Ir2Ga (P2/m), neutral H interstitial, 24-atom cell, Ga-rich by r²SCAN+SOC (remark: doubtful: it includes the strain energy of another functional's geometry) => defect formation energy 0.7 eV
Ti-Bi compound Ti2Bi (I4/mmm, tetragonal), (100) surface, 4.1-Å-thick slab by GGA-PBEsol (remark: doubtful: the cells may differ in a second way, such as a distortion that only some of them made, so their differences needn't come from the stated change) => work function 4.0 eV
In4P2AsSb (P3m1, trigonal) by PET-OMat-S+D3(BJ) (machine-learned potential) => volume 29 Å³/atom
TaLaN2O (Pbcm, orthorhombic) by SevenNet-l3i5 (machine-learned potential) => volume 13 Å³/atom